Calculated properties

crystal & symmetry & case & theory & remark & result \\
\hline
SrLi$_2$Se$_2$ & C2/c & - & HSE06 & doubtful & mean electron effective mass 0.27 electron masses \\
Ti$_2$SnS$_3$Se$_3$ & P3m1 & in the Hf$_2$SnS$_3$Se$_3$ lattice & r2SCAN+rVV10 & - & mean distance to the nearest neighbour 2.564 Å; mean distance from the Ti site to its 6 nearest neighbours 2.567 Å \\
HfTi2Te6 & P-31m & - & r2SCAN+rVV10 & doubtful: the average over energy may be far from the value at the Fermi level itself, and can even change the other way & density of states within about 0.2 eV of the Fermi level 0.401 states/eV per atom \\
Ca$_3$Fe$_2$O$_5$Br$_2$ & I4/mmm & (001) biaxial strain, ε = -1.5% & rev-vdW-DF2 & - & volume 15.1 Å³ per atom \\
MgTaCo4Ga2 & P4/mmm & +2.25% uniaxial strain along [110], other dimensions held & SevenNet-0 (machine-learned potential) & - & energy relative to the unstrained cell 3.894 meV/atom; uniaxial stress, positive in tension 4.206 GPa \\
AlSiSb & P3m1 & (11-20) biaxial strain, ε = -3% & r2SCAN & - & energy relative to the unstrained cell 21.14 meV/atom; mean in-plane stress, positive in tension -4.342 GPa \\
BaMgAl$_3$ & I-4m2 & - & r2SCAN & - & calculated band gap 0.00 eV \\
Mn$_2$Zr$_2$CSi$_2$ & I4/mmm & - & LDA+SOC & - & density of states within about 0.2 eV of the Fermi level 0.719 states/eV per atom; largest spin moment on one atom 0.714 μB; largest orbital moment on one atom, in size 0.007 μB \\